Calculated properties

We ran CCSD(T)//ωB97X-D3(BJ) on the ionizing electron–Mo(OH)3 collision in the gas phase that yields the Mo(OH)2 cation, a neutral OH fragment and 2 free electrons (remark: not checked against measurements) and found that its thermodynamic energy threshold E_thr at 0 K is 11.47 eV.

When the gas-phase dissociative electron attachment e⁻ + RhCp(py) → Rh(py) + Cp⁻ (py: pyridine) is calculated with B2GP-PLYP-D3(BJ)//ωB97X-D3(BJ) (remark: not checked against measurements), the thermodynamic energy threshold E_thr at 0 K is 2.35 eV.

When dissociative electron ionisation of isolated NbCl5(AsH3) (products: NbCl5, AsH3⁺, 2 e⁻) is calculated with r²SCAN-D4//ωB97X-D3(BJ) (remark: not checked against measurements), the thermodynamic energy threshold E_thr at 0 K is 10.07 eV.

When the TiCl(NH2) + Cl⁻ channel of DEA to gaseous TiCl2(NH2) is calculated with CCSD(T)//ωB97X-D3(BJ) (remark: not checked against measurements), the thermodynamic energy threshold E_thr at 0 K is 1.43 eV.